Calculated properties

r²SCAN+rVV10 predicts that KPb2SbCl8 in P2/m, #10 has a nearest neighbours (Sb–Cl) of 2.65 Å, a nearest neighbours (Pb–Cl) of 2.80 Å and a nearest neighbours (K–Cl) of 3.02 Å.
r²SCAN+rVV10 gives KGa2PaBr8 in P2/m, #10 a nearest neighbours (Pa–Br) of 2.68 Å, a nearest neighbours (Ga–Br) of 2.74 Å and a nearest neighbours (K–Br) of 3.17 Å.
r²SCAN+rVV10 gives Rb2CaBe2Se4 in C2/m, #12 a nearest neighbours (Be–Se) of 2.18 Å, a nearest neighbours (Ca–Se) of 2.86 Å and a nearest neighbours (Rb–Se) of 3.38 Å.
r²SCAN predicts that Mn3Pd2Pt3 in Cmmm, #65 has a nearest neighbours (Mn–Pt) of 2.66 Å and a nearest neighbours (Pd–Pt) of 2.74 Å.
r²SCAN predicts that La2NiPt4Sn3 in P-4m2, #115 has a nearest neighbours (Pt–Sn) of 2.60 Å, a nearest neighbours (Ni–Pt) of 2.62 Å and a nearest neighbours (La–Pt) of 3.38 Å.
r²SCAN gives NdPtAl in Pnma, #62 a nearest neighbours (Pt–Al) of 2.60 Å and a nearest neighbours (Nd–Pt) of 2.92 Å.
r²SCAN+U predicts that Na2PbCoO4 in I-4, #82 has a nearest neighbours (Co–O) of 1.96 Å, a nearest neighbours (Pb–O) of 2.09 Å and a nearest neighbours (Na–O) of 2.31 Å.
r²SCAN predicts that La3Rh8Pd in R-3m, #166 has a nearest neighbours (Rh–Rh) of 2.62 Å, a nearest neighbours (Rh–Pd) of 2.77 Å and a nearest neighbours (La–Rh) of 3.06 Å.
r²SCAN predicts that Cu2Cr3TaS8 in Pm, #6 has a nearest neighbours (Cu–S) of 2.21 Å, a nearest neighbours (Ta–S) of 2.34 Å and a nearest neighbours (Cr–S) of 2.35 Å.
r²SCAN+rVV10 gives KNa2MnS4 in I-42m, #121 a nearest neighbours (Mn–S) of 2.11 Å, a nearest neighbours (Na–S) of 2.72 Å and a nearest neighbours (K–S) of 3.31 Å.
r²SCAN gives LiScAgIn in F-43m, #216 a nearest neighbours (Li–In) of 2.88 Å, a nearest neighbours (Li–Sc) of 2.88 Å and a nearest neighbours (Sc–Ag) of 2.88 Å.
r²SCAN gives TiTa2Sb in P42/mmc, #131 a nearest neighbours (Ti–Ti) of 2.59 Å, a nearest neighbours (Ta–Ta) of 2.64 Å and a nearest neighbours (Ta–Sb) of 2.91 Å.